HSE gives EuTaO4 [C2/c] a largest spin moment on one atom of 5.895 μB.